With PBEsol, we obtain for monoclinic CsRbK2Au2P2 in #6 an E_f of -0.46 eV atom⁻¹.